Computed values

- CaO(001) (rock salt structure)/NiAl(110) interface: r2SCAN+rVV10 (remark: this method failed a lab check: a work of adhesion's change between two substrates) ideal work of separation (W_sep) 1.00 J/m2, work of adhesion (lesser of the work of separation and twice the metal surface energy) 0.997 J/m2, contact angle θ 120 °
- cubic TiW(100) [bcc (100)] deposited on tetragonal MoO2(001): r2SCAN+rVV10 separation work 4.07 J/m2, closest atomic contact across the interface 1.81 Å, contact potential difference (CPD) -0.533 eV
- face-centered cubic Rh(111) deposited on palmierite-type Ba3P2O8(0001): r2SCAN+rVV10 (remark: this method failed a lab check: work of separation) separation work 0.647 J/m2
- cubic GaP(110) deposited on hexagonal BN(0001): r2SCAN+rVV10 separation work 0.257 J/m2, closest atomic contact across the interface 3.43 Å, interface dipole potential 0.196 eV
- cubic LaSb(100) deposited on cubic LiBr(110): r2SCAN+rVV10 (remark: this method failed a lab check: work of separation) separation work 0.383 J/m2
- LaAlO3(10−10) (rhombohedral perovskite structure)/In(101) interface: r2SCAN+rVV10 (remark: this method failed a lab check: a work of adhesion's change between two substrates) ideal work of separation (W_sep) 0.690 J/m2, work of adhesion (lesser of the work of separation and twice the metal surface energy) 0.690 J/m2
- hexagonal Nb2GaC(0001) deposited on hexagonal WC(10-11): r2SCAN+rVV10 separation work 5.47 J/m2, closest atomic contact across the interface 2.36 Å, contact potential difference (CPD) 0.587 eV
- W-terminated WC(0001) (tungsten carbide structure)/CoAl(110) interface: r2SCAN+rVV10 ideal work of separation (W_sep) 4.77 J/m2, work of adhesion (lesser of the work of separation and twice the metal surface energy) 4.77 J/m2, contact angle θ 38.3 °, interlayer distance at the interface 2.22 Å